Calculated properties

According to PET-MAD-S 1.6 (machine-learned potential), spinel CdGa2O4 in Fd-3m has a volume of 11.4 Å³/atom. At the r2SCAN+rVV10 level, a sheet of TaTeSe (remark: doubtful: it includes the strain energy of another functional's geometry) shows an energy of formation of -0.57 eV/atom.